Computed values

| crystal | symmetry | case | theory | remark | result |
|---|---|---|---|---|---|
| Co6Fe3AlIn2 | Immm | - | r2SCAN+rVV10 | - | formation enthalpy -0.12 eV/atom |
| Pd₁₄CrTe | P4/mmm, #123 | neutral antisite tellurium on the palladium sublattice (Te(Pd)) (site 1 of 5), 32-atom cell | rMS-RPBEl | - | DOS within ~0.4 eV of EF 1.104 states/eV per atom; near-EF spin polarization 15.71 %; maximum local spin moment 3.289 Bohr magnetons |
| Al₂Ir₃Mo | P4/mmm, #123 | (1 1 0) surface, 8.1 Å film | HSE06 | - | computed band gap 0.00 eV |
| GaCdNO | Pca2₁, #29 | (1 1 0) surface, 8.9 Å film | PBEsol | - | conduction band minimum below the vacuum level 4.71 eV |
| ZnIrSr₂ | R3m, #160 | lanthanum at the strontium position (La(Sr)) (site 1 of 2), 1 in 14 | PBEsol | - | DOS within ~0.4 eV of EF 0.606 states/eV per atom |
| Mo₄W₂Ta₃ | P3̄m1, #164 | neutral missing tungsten atom (v(W)), 36-atom cell, from the pure elements | r2SCAN | - | formation enthalpy 5.00 eV |
| Au₃La₃Sb₄ | I4̄3d, #220 | mercury at the gold position (Hg(Au)), 1 in 12 | HSE06 | doubtful: it includes the strain energy of another functional's geometry | energy of substitution 1.50 eV |
| BaSrIr2O6 | P3m1 | - | rVV10 | - | average volume per atom 14.9 A^3/atom |
| Heusler FeCo2Ge | Fm-3m | Zn substituting for Fe, 1 in 8 | r2SCAN | - | energy of substitution 0.45 eV |
| VNICl3 | - | S substituting for Cl (site 3 of 3) in a sheet, 16.7% S | HSE06 | doubtful | computed largest spacing between adjacent energy levels near the Fermi level 1.399 eV; net magnetic moment of the simulation cell (spin only) 0.000 Bohr magnetons; maximum local spin moment 0.000 Bohr magnetons |
| AlRh₂Ti | I4/mmm, #139 | (1 0 0) surface, 6.2 Å film | PBEsol | - | workfunction 4.52 eV |
| WCl4 | C2/m | - | GW (G₀W₀@r2SCAN) | doubtful | computed largest spacing between adjacent energy levels near the Fermi level 1.438 eV |
| PdPt3S4 | P42/m | neutral Pt vacancy (site 1 of 2), 32-atom cell | N12 | - | computed largest spacing between adjacent energy levels near the Fermi level 0.351 eV; computed energy gap between occupied and unoccupied states 0.000 eV |
| scheelite-type RbO₄I | - | (0 0 1) surface, 9.7 Å film | PBEsol | doubtful: two programs disagree under PBEsol | computed band gap 2.48 eV |
| InAl9Sb10 | P1 | neutral In-on-Al antisite (site 4 of 9), 40-atom cell | HISS | - | computed largest spacing between adjacent energy levels near the Fermi level 1.865 eV; computed energy gap between occupied and unoccupied states 1.865 eV |
| enargite-type Cu₃PS₄ | - | tellurium at the sulfur position (Te(S)) (site 1 of 3), 1 in 16 | PBEsol | - | energy of substitution 1.29 eV |
| HfSSe | P1 | As substituting for Se (site 1 of 5), 1 in 10 | PBEsol | doubtful: it includes the strain energy of another functional's geometry | energy of substitution 2.05 eV |
| NbAsO₅ | P4/n, #85 | (1 0 0) surface, 6.6 Å film | PBEsol | - | ionisation energy 8.10 eV |
| RbF₂ | I4/mmm, #139 | cesium at the rubidium position (Cs(Rb)), 1 in 8 | r2SCAN | - | unit-cell edge length a 3.927 Å; cell parameter along the c axis 7.332 Å; avg. dopant–NN distance (10 neighbors) 2.887 Å; atomic volume change ΔΩ/Ω0 0.807 % |
| hcp Ru | P63/mmc | V substituting for Ru, 1 in 36 | HSE06 | - | energy of substitution -0.79 eV |
| In₄ZnCa | Cmcm, #63 | (1 1 0) surface, 4.3 Å film | PBEsol | - | workfunction 3.97 eV |
| BiCd₂Tl₆Sb | Pm, #6 | - | LDA | doubtful: it includes the strain energy of another functional's geometry | enthalpy of mixing ΔH_mix from the P21/m end members Tl₃CdBi and Tl₃CdSb 1.775 meV/atom |
| Ag2Cu5 | R-3m | (11-20) surface, 6.7 Å film | r2SCAN | - | γ_surf 1.30 J/m2 |
| ZnCd₄S₄Te | I4̄m2, #119 | (1 0 0) surface, 6.2 Å film | BEEF-vdW | - | ionisation energy 5.36 eV |